Simulation summary

cubic ZnTe(100) on top of tetragonal SnO(001) | r2SCAN+rVV10 with HSE06 band edges | valence-band edge of ZnTe above that of SnO: 0.191 eV | conduction-band edge of ZnTe above that of SnO: 1.98 eV
Fm-3m CeO2(110) on I4mm BaSrTi2O6(100) [perovskite (110)] | r2SCAN+rVV10 with HSE06 band edges | valence-band edge of CeO2 above that of BaSrTi2O6: 0.114 eV | conduction-band edge of CeO2 above that of BaSrTi2O6: 0.286 eV